DFT results

Calculations on the (010) surface of CsPbBr3 (space group Pnma) (6.7 Å film) with revPBE yield an electron affinity of 2.25 eV. Calculations on Al5GaN6(10-10) (space group P31m) (9.4 Å film) with GGA-PBEsol yield an electron affinity of 3.07 eV. Calculations on an isolated sheet of Pb8Se5S3 with HSE06@PBE yield an electron affinity of 2.83 eV. With MS2, we obtain for hexagonal gallium monophosphide(11-20) (3.9 Å film) an electron affinity of 3.80 eV. Experimentally, GaP (cubic, F-43m) has an electron affinity of 4 eV. With GGA-PBE, we obtain for a (001) slab of low cristobalite (silicon(IV) oxide) (10.7 Å film) an electron affinity of 4.40 eV. In the lab, SiO2 (amorphous) shows an electron affinity of 0.9 eV (298 K). With TPSS, we obtain for B3 zinc monoxide(110) (11.3 Å film) an electron affinity of 4.68 eV. Measurements on ZnO (P63mc) find an electron affinity of 4.17 eV (conduction band minimum relative to vacuum). Calculations on an isolated sheet of gallium monotelluride (space group R3m) (3 layers) with rev-vdW-DF2 (remark: doubtful) yield an electron affinity of 4.36 eV. Calculations on HfWO4(100) (space group Pmn2_1) (6.1 Å film) with GGA-PBE yield an electron affinity of 3.39 eV.